First-principles data

step HCOOH* → HCO* + OH* on the (10-15) surface of ruthenium precovered with 1.8 PhEt per nm², 1.69 nm² cell, PhEt: ethylbenzene by harmonic transition-state theory on rev-vdW-DF2 (remark: this method missed its lab check on clean surfaces' barriers; any barrier to entering the layer is left out) => log10 of the reaction probability per collision from the gas (300 °C, if the layer doesn't block it) 0.0